With r²SCAN+rVV10, we obtain for a free-standing (011) film of 8 cation layers cut from polar orthorhombic (Pca21) Hf0.5Zr0.5O2 (polar axis c, Hf and Zr in alternate planes, with 1 × (O²⁻ added on the positive face and O²⁻ taken off on the negative face) per 37 Å² cell) (remark: not checked against measurements; it may have no barrier to the lower form; only metastable) a mean bond length in cation plane 1 from the P+ surface of 2.014 Å, a mean bond length in cation plane 2 from the P+ surface of 2.119 Å, a mean bond length in cation plane 3 from the P+ surface of 2.159 Å, a mean bond length in cation plane 4 from the P+ surface of 2.161 Å, a mean bond length in cation plane 5 from the P+ surface of 2.155 Å and a mean bond length in cation plane 6 from the P+ surface of 2.131 Å.
Calculations on a free-standing (110) film of 10 cation layers cut from zinc blende (F-43m) ZnO (indexed with a = 4.5 Å, b = 4.5 Å, c = 4.5 Å, no adsorbates) with r²SCAN+rVV10 (remark: not checked against measurements) yield an average bond distance in metal layer 1 counting inward from the surface (mean of top and bottom) of 1.877 Å, an average bond distance in metal layer 2 counting inward from the surface (mean of top and bottom) of 1.968 Å, an average bond distance in metal layer 3 counting inward from the surface (mean of top and bottom) of 1.972 Å, an average bond distance in metal layer 4 counting inward from the surface (mean of top and bottom) of 1.969 Å and an average bond distance in metal layer 5 counting inward from the surface (mean of top and bottom) of 1.968 Å.